DFT results

With HSE, we obtain for a (10-10) film of magnesium lanthanum palladium germanide (MgLaPd$_2$Ge$_2$) (film thickness ~8 Å, plane indexed on the ordered lattice, Ni replacing the outermost Pd atoms) a work function of 3.8 eV.
Calculations on a (010)-oriented surface of radium silver tin sulfide (RaAg$_2$SnS$_4$) (I222) (10.8 Å slab) with HSE yield a surface energy of 0.2 J/m².
With HISS+SOC, we obtain for a Pt-on-Co substitution (Pt$_\text{Co}$) (next to 7 Si and 1 V) in vanadium cobalt silicide (VCo$_2$Si$_3$) (R3m) (substituted fraction x = 1/8) a density of states within about 0.4 eV of the Fermi level of 0.177 states/eV per atom.
With HSE, we obtain for a Sc-on-Hf substitution (Sc$_\text{Hf}$) in hafnium molybdenum germanide (HfMoGe) (P31m) (substituted fraction x = 1/9) a density of states within about 0.4 eV of the Fermi level of 0.610 states/eV per atom.
With GGA-PBEsol, we obtain for Ca$_2$ZnNSb (P2$_1$/m) a shear modulus (Hill average) of 34.06 GPa, a Young's modulus (Hill average) of 84.93 GPa, a highest zone-centre vibration of the computed cell of 636.0 cm⁻¹, a Poisson's ratio (Hill average) of 0.247, a longitudinal speed of sound in a polycrystal of 4.796 km/s and a transverse speed of sound in a polycrystal of 2.781 km/s.
With r²SCAN, we obtain for the (0001) surface of Cu3Al (P63/mmc) (8.4 Å film) (remark: doubtful) a density of states within about 0.2 eV of the Fermi level of 0.363 states/eV per atom.
With HISS+SOC, we obtain for the monazite-type PbSeO$_4$(001) surface (10.5 Å slab) an electron affinity of 3.6 eV.
Calculations on the Li$_2$AcBS$_4$(100) surface (I$\bar{4}$2m) (9.5 Å slab) with MS0 yield a calculated smallest direct gap of 2.507 eV.
Calculations on strontium copper silicide (SrCuSi$_3$) (I4mm) with HSE yield a density of states within about 0.4 eV of the Fermi level of 0.175 states/eV per atom.
With PBEsol+D3, we obtain for the Cd$_2$Zn$_3$Se$_2$Te$_3$(010) surface (Cm) (4.3 Å slab) (remark: doubtful: it includes the strain energy of another functional's geometry) a surface energy of 0.5 J/m².
With GGA-PBEsol, we obtain for rubidium vanadium chloride (RbVCl$_6$) (Imm2) (remark: doubtful) a hole mass (harmonic mean over directions) of 1.683 m_e.
Calculations on an Y-on-Ca substitution (Y$_\text{Ca}$) (next to 6 Ca and 8 Pd) in Ca-La-Pd compound Ca$_3$LaPd$_4$ (P4/mmm) (substituted fraction x = 1/12) with rev-vdW-DF2 yield a density of states within about 0.4 eV of the Fermi level of 0.411 states/eV per atom.
Calculations on Mn$_4$PSbAs$_2$ (Cm) with MACE-MPA-0 (machine-learned potential) yield a bulk modulus of 48 GPa.
With r²SCAN, we obtain for barium strontium iron oxide (Ba$_2$SrFeO$_6$) (I4/m) (remark: doubtful) a lowest optical phonon at the zone centre (negative if imaginary) of 43.48 cm⁻¹.
With r²SCAN, we obtain for a (10$\bar{1}$0)-oriented surface of Mg-In-Ga compound Mg$_6$In$_2$Ga (P$\bar{6}$2m) (6.9 Å slab) a mean distance to the nearest neighbour of 2.903 Å, a distance between the film's outermost nuclei of 5.007 Å and a shortest distance between two atoms of 2.809 Å.
Calculations on a (010)-oriented surface of Y-Pd-Cu-Al compound Y$_2$PdCuAl$_4$ (Amm2) (10.6 Å slab) with HSE yield a work function of 4.0 eV.
Calculations on a (001)-oriented surface of scandium zirconium germanide (ScZrGe) (P4/nmm) (7.5 Å slab) with GGA-PBEsol yield a work function of 3.1 eV.
Calculations on a Cd-on-Tl substitution (Cd$_\text{Tl}$) in Li-Tl compound Li$_5$Tl$_2$ (R$\bar{3}$m) (substituted fraction x = 1/8) with DFT-LDA (remark: doubtful: it includes the strain energy of another functional's geometry) yield a substitution energy of 0.3 eV.
Calculations on the ordered Ga$_{0.5}$In$_{0.5}$As(110) surface (Pmc2$_1$) (10.7 Å slab) with optB88-vdW yield an electron affinity of 4.2 eV.
Calculations on the Ta-Ir compound Ta$_7$Ir$_6$ (R$\bar{3}$m) with HSE yield a density of states within about 0.4 eV of the Fermi level of 0.645 states/eV per atom.
With DFT-LDA, we obtain for the Ba-Sr-Ca-Zn compound Ba$_5$Sr$_3$Ca$_2$Zn$_2$ (Imm2) a volume of 39 Å³ per atom.
With GGA-PBEsol, we obtain for a neutral H interstitial in WAl3 (C2/m) (32-atom cell) a density of states within about 0.4 eV of the Fermi level of 0.201 states/eV per atom.
With optB88-vdW, we obtain for a Ti-on-Nb substitution (Ti$_\text{Nb}$) (next to 4 Ge, 4 Nb, 4 Ni and 1 Si) in Nb$_2$Ni$_2$GeSi (P4mm) (substituted fraction x = 1/8) a substitution energy of -0.4 eV.
Calculations on a neutral O vacancy (5-fold site) in CaH2O2 (P21/c) (40-atom cell) with HSE yield a mean outward shift of the defect site's first shell of neighbours of -1.073 Å and a largest shift of a host atom of 1.074 Å.